## ordered Sc₀.₆In₀.₄N in Immm, #71, neutral indium-on-scandium antisite (site 2 of 2), 30-atom cell, from the pure elements
LDA results
remark: doubtful: it includes the strain energy of another functional's geometry
energy of formation: 5.02 eV

## ordered Hf₀.₅Zr₀.₅O₂ in P2₁/m, #11, (0 1 0) surface, 3.6 Å film
PBEsol results
theoretical electronic band gap: 3.60 eV

## SiGe3O8 in C2, B substituting for Si, 1 in 4
r2SCAN results
remark: doubtful: it includes the strain energy of another functional's geometry
energy of substitution: 4.41 eV

## ordered W₀.₂₅Mo₀.₇₅Se₀.₅Te₁.₅ in P3m1, #156, arsenic-on-tellurium substitution (site 4 of 6), 1 in 18
rev-vdW-DF2 results
energy of substitution: 0.56 eV